Calculated properties

Q: What does r2SCAN with semicore states give for the 36 Ga atoms in In-Ga-Zn oxide (amorphous, 1:3:2 metal atomic ratio) (quenched structure 8, no defects) (remark: such values missed their lab check; a learned potential made the glass)?
A: The mean size of the quadrupole coupling C_Q of ⁷¹Ga (over all) is 17.6 MHz, the mean size of the quadrupole coupling C_Q of ⁷¹Ga (over the 29 bonded to 4 O) is 18.5 MHz and the mean size of the quadrupole coupling C_Q of ⁷¹Ga (over the 7 bonded to 5 O) is 13.8 MHz.

Q: What does LAK on r2SCAN geometries give for the 12 Ga atoms in amorphous ternary oxide containing gallium and zinc in a mole ratio of 1 to 5 (quenched structure 5, no defects) (remark: such values missed their lab check; a learned potential made the glass)?
A: The mean size of the quadrupole coupling C_Q of ⁷¹Ga (over all) is 13.7 MHz.

Task: estimate the LAK on r2SCAN geometries result for the 6 Ga atoms in amorphous In-Ga-Zn oxide (In:Ga:Zn = 10:1:1) (defect-free, quenched sample 6) (remark: such values missed their lab check; a learned potential made the glass).
Answer: mean size of the quadrupole coupling C_Q of ⁷¹Ga (over all) 16.7 MHz and mean size of the quadrupole coupling C_Q of ⁷¹Ga (over the 4 bonded to 4 O) 14.3 MHz

Q: What does LAK on r2SCAN geometries give for the 60 Ga atoms in amorphous ternary oxide containing gallium and zinc in a mole ratio of 5 to 1 (quenched structure 7, no defects) (remark: such values missed their lab check; a learned potential made the glass)?
A: The mean size of the quadrupole coupling C_Q of ⁷¹Ga (over all) is 16.9 MHz, the mean size of the quadrupole coupling C_Q of ⁷¹Ga (over the 41 bonded to 4 O) is 16.3 MHz, the mean size of the quadrupole coupling C_Q of ⁷¹Ga (over the 16 bonded to 5 O) is 17.4 MHz and the mean size of the quadrupole coupling C_Q of ⁷¹Ga (over the 3 bonded to 6 O) is 22.1 MHz.

Task: estimate the r2SCAN with semicore states result for the 6 Ga atoms in In-Ga-Zn oxide (amorphous, 5:1:6 metal atomic ratio) (quenched structure 5, no defects) (remark: such values missed their lab check; a learned potential made the glass).
Answer: mean size of the quadrupole coupling C_Q of ⁷¹Ga (over all) 16.2 MHz and mean size of the quadrupole coupling C_Q of ⁷¹Ga (over the 5 bonded to 4 O) 16.8 MHz

Task: estimate the r2SCAN with semicore states result for the 48 Ga atoms in amorphous ternary oxide containing indium and gallium in a mole ratio of 1 to 2 (quenched structure 6, no defects) (remark: such values missed their lab check; a learned potential made the glass).
Answer: mean size of the quadrupole coupling C_Q of ⁷¹Ga (over all) 20.4 MHz, mean size of the quadrupole coupling C_Q of ⁷¹Ga (over the 33 bonded to 4 O) 21.0 MHz and mean size of the quadrupole coupling C_Q of ⁷¹Ga (over the 14 bonded to 5 O) 18.4 MHz